We ran RPBE on Ru substituted for Si at the (131) twin boundary in TiSi2 (C54 structure) (1.37 solute atoms per nm², with a the shortest axis and c the longest) (remark: not checked against measurements) and found that its segregation energy at the most favourable site relative to the corresponding bulk TiSi2 site, negative if bound is -1.34 eV.